Calculated properties

Q: What does DFT-PBEsol give for the band of the antisymmetric N-C stretch of CH3 bonded to N (mixed with the rock of CH3 bonded to N; the higher in wavenumber of 2 such; one mode per cell) at the reacting site before the step O-Hf(C5H5)(NMe2)2* → O-HfH(C5H5)(NMe2)* + MeN=CH2 (earlier: HfCp(NMe2)3 binds at O-H and loses NMe2 as HNMe2) on alpha-cristobalite SiO2 (101) surface carrying 4.9 × 10¹⁴ single silanols/cm² (simulation cell of 1.6 nm²) (remark: not checked against measurements; rough, from few k-points)?
A: The infrared intensity (per cell, summed over both in-plane directions) is 13 km/mol.

Q: What does r2SCAN+rVV10 give for the band of the antisymmetric Si-H stretch of SiH3 bonded to Ge (4 modes per cell) at the reacting site after the step Si2H6(g) → SiH3* + SiH3* (at the two atoms of one dimer (bare Ge and bare Ge)) on Ge(001)-2×1 with all other surface sites capped by H (simulation cell of 2.6 nm²) (remark: not checked against measurements; this method's intensities are noisy on Si and Ge, and weak ones by twofold or more; the product may have lower forms)?
A: The infrared intensity (per cell, field normal to the surface) is 17 km/mol.